Simulation summary

1. a-SiN:H with 20 at.% H (Si44N62H26 model), reaction Si-H + NH3 → Si-NH2 + H2 of one molecule with one Si-H bond, at one 1.46 Å bond picked as typical, with the attacked Si bonded to 1 H and 3 N, and the leaving H to 1 Si, at the transition state: r2SCAN+rVV10 (remark: the glass is a bond-switching model) imaginary frequency ν‡ with the rest of the glass network frozen 1421 cm⁻¹, d(Si–H) between the attacked and leaving atoms 1.83 Å, Si···N separation of the attacked centre and the guest molecule's N 1.86 Å, distance between the N of the molecule and the transferred H 1.31 Å, H(leaving)–H(transferred) distance 1.01 Å
2. hydrogenated amorphous silicon carbide (SiC:H) with 42% H (modelled as Si40C44H60), reaction Si-Si + HF → Si-F + H-Si of one molecule with one Si-Si bond, at one 2.4 Å bond picked for a low transition state, with the attacked Si bonded to 3 C and 1 Si, and the leaving Si to 3 C and 1 Si at angles of 96°, 101° and 118° to the bond, at the transition state: r2SCAN+rVV10 (remark: the glass is a bond-switching model; other bonds change too) imaginary frequency ν‡ with the rest of the glass network frozen 903 cm⁻¹, d(Si_attacked–Si_leaving) 2.72 Å, Si···F separation of the attacked centre and the guest molecule's F 2.35 Å, distance between the F of the molecule and the transferred H 1.34 Å, separation between the departing silicon and the hydrogen being transferred 1.76 Å
3. amorphous organosilicate dielectric (SiCOH) with a CH2 bridge fraction of 0.25 (model composition Si32C16O48H32), reaction Si-O + H2O → Si-OH + H-O of one molecule with one Si-O bond, at one 1.62 Å bond picked for a low product, with the attacked Si bonded to 4 O, and the leaving O to 2 Si at an angle of 162° to the bond, at the transition state: r2SCAN+rVV10 (remark: the glass is a bond-switching model) imaginary frequency ν‡ with the rest of the glass network frozen 467 cm⁻¹, d(Si–O) between the attacked and leaving atoms 1.91 Å, Si···O separation of the attacked centre and the guest molecule's O 1.83 Å, distance between the O of the molecule and the transferred H 1.33 Å, separation between the departing oxygen and the hydrogen being transferred 1.11 Å
4. Ta2O5 glass, reaction Ta-O + H2O → Ta-OH + H-O of one molecule with one Ta-O bond, activated complex for one scissile bond (1.85 Å, chosen for a low TS), attacked Ta center bound to 5 O, leaving-group O to 2 Ta at 134° to the scissile bond: r2SCAN+rVV10 (remark: a learned potential made the glass; other bonds change too; the attacked bond doesn't fully break; a higher saddle may lie on the way) imaginary frequency ν‡ with the rest of the glass network frozen 964 cm⁻¹, d(Ta–O) between the attacked and leaving atoms 1.96 Å, Ta···O separation of the attacked centre and the guest molecule's O 2.35 Å, distance between the O of the molecule and the transferred H 1.25 Å, separation between the departing oxygen and the hydrogen being transferred 1.21 Å
5. amorphous Hf2Si2O5N2, reaction Hf-N + NH3 → Hf-NH2 + H-N of one molecule with one Hf-N bond, at one 2 Å bond picked as typical, with the attacked Hf bonded to 5 O and 1 N, and the leaving N to 2 Si and 1 Hf at angles of 100° and 139° to the bond, at the transition state: r2SCAN+rVV10 (remark: a learned potential made the glass; other bonds change too; the attacked bond doesn't fully break; a higher saddle may lie on the way) imaginary frequency ν‡ with the rest of the glass network frozen 507 cm⁻¹, d(Hf–N) between the attacked and leaving atoms 2.14 Å, Hf···N separation of the attacked centre and the guest molecule's N 2.35 Å, distance between the N of the molecule and the transferred H 1.30 Å, separation between the departing nitrogen and the hydrogen being transferred 1.23 Å
6. HfSiO4 glass, reaction Hf-O + H2O → Hf-OH + H-O of one molecule with one Hf-O bond, transition structure for attack on a 2.1 Å bond picked for a low-energy TS, target Hf 5-fold coordinated by O, leaving O 3-fold by Hf at 97° and 108° to the bond: r2SCAN+rVV10 (remark: a learned potential made the glass; the attacked bond doesn't fully break) imaginary frequency ν‡ with the rest of the glass network frozen 416 cm⁻¹, d(Hf–O) between the attacked and leaving atoms 2.62 Å, Hf···O separation of the attacked centre and the guest molecule's O 2.05 Å, distance between the O of the molecule and the transferred H 1.23 Å, separation between the departing oxygen and the hydrogen being transferred 1.17 Å
7. OH-containing amorphous SiO2 (OH/Si molar ratio 1/6, cell composition Si36O75H6), reaction Si-O + H2 → Si-H + H-O of one molecule with one Si-O bond, at one 1.63 Å bond picked for a low product, with the attacked Si bonded to 4 O, and the leaving O to 2 Si at an angle of 125° to the bond, at the transition state: r2SCAN+rVV10 (remark: the glass is a bond-switching model) imaginary frequency ν‡ with the rest of the glass network frozen 1061 cm⁻¹, d(Si–O) between the attacked and leaving atoms 1.82 Å, Si(attacked)–H(attacking, from the molecule) distance 1.70 Å, d(H_attacking–H_transferred) 1.18 Å, separation between the departing oxygen and the hydrogen being transferred 1.11 Å
8. a-SiCN:H with 39 at.% H (modeled as Si36N22C28H54), reaction Si-CH3 + HBr → Si-Br + CH4 of one molecule with one Si-CH3 bond, TS geometry, one site chosen for a low TS energy (before reaction: bond length 1.87 Å, Si under attack bound to 1 N and 3 C, departing C bound to 3 H and 1 Si at 111°, 111° and 112° from the bond): r2SCAN+rVV10 (remark: the glass is a bond-switching model; the highest of 2 saddles; a higher saddle may lie on the way) imaginary frequency ν‡ with the rest of the glass network frozen 739 cm⁻¹, d(Si–C) between the attacked and leaving atoms 2.07 Å, Si···Br separation of the attacked centre and the guest molecule's Br 3.76 Å, distance between the Br of the molecule and the transferred H 1.81 Å, separation between the departing carbon and the hydrogen being transferred 1.33 Å